DFT results

PBEsol+DMFT run on MoCo5 (P-62m), Pt substituting for Co (next to 9 Co and 3 Mo), 1 in 30 finished: largest long-lived d-shell local moment in the paramagnetic state = 0.465 μ_B, highest instantaneous on-site magnetic moment of the d electrons = 1.781 μ_B
PBEsol run on CdNiF4, (010) film, about 10 Å thick ({110} on the underlying tetragonal axes), with Cl for the outermost F finished: mean distance to the closest neighbouring atom = 2.079 Å, thickness t measured between outermost atomic centres = 10.35 Å, distance from a substituted site to the nearest host atom in the film = 2.248 Å
PBEsol run on tetragonal AgZn₂AlSe₄ (I4̄2m) finished: Debye temperature ΘD from the average sound velocity = 249.2 K
HSE06 run on ScMn6Ge6 (P6/mmm), Si substituting for Ge (site 3 of 3), 1 in 18 (remark: doubtful: the cells may be in different spin or electronic states, so their differences needn't come from the stated change) finished: average DOS within approximately ±0.4 eV of the Fermi level = 0.378 states/eV per atom, spin polarization ratio near the Fermi energy = -29.81 %, net μ_spin per cell = 54.73 μ_B, largest local magnetic moment (spin contribution) = 3.557 μ_B